Calculated properties

## monoclinic HfO2 (P21/c), interstitial Hf, net spin 0 μB at charge +2 and 1 μB at charge +1
HISS results
remark: a lower electronic state was found; such values missed their lab check
vertical photoluminescence energy for electron capture at charge +2: 0.79 eV
E_abs for electron photoemission to the conduction band from q = +1 (vertical): 2.47 eV